Within r²SCAN+rVV10//rev-vdW-DF2, the reaction Rh(EtCp)(chd)* → Rh(chd)* + (EtCp)* on Rh(100) (chd: 1,3-cyclohexadiene) (remark: the same calculation in rev-vdW-DF2 missed its lab check; the path may rise further; only an estimate, as no saddle converged) is found to have an activation energy from the adsorbed reactant of 0.16 eV and a transition-state energy relative to the gas-phase reactant of -2.17 eV.
Within optB88-vdW//rev-vdW-DF2, HCOOH* → HCOO* + H* on Ir(111) already carrying 7.8 × 10¹⁴ CO/cm² (cell cross-section 1.03 nm^2) (remark: the same calculation in rev-vdW-DF2 missed its lab check on clean surfaces' barriers; the layer rearranges into a higher form than its reference, and a lower one may exist) is found to have an activation energy from the adsorbed reactant of 0.46 eV, a transition-state energy relative to the separately adsorbed products of 0.98 eV and a change in transition-state energy from the clean surface, with both energies relative to the gas of 0.28 eV.